[r2SCAN+rVV10] UO6S in P2_1/c: incompressibility = 33 GPa
[r2SCAN+rVV10] MgCu2SiTe4 in Pc: incompressibility = 54 GPa